Computed values

crystal & space group & functional & remark & heat of formation [eV/atom] \\
\hline
PbSrHfSnO$_6$ & Pmmm & MACE-MPA-0 (machine-learned potential) & - & -2.52 \\
CaCd2ZnO4 & P3m1 & DFT (PBEsol) & doubtful: it includes the strain energy of another functional's geometry & -1.63 \\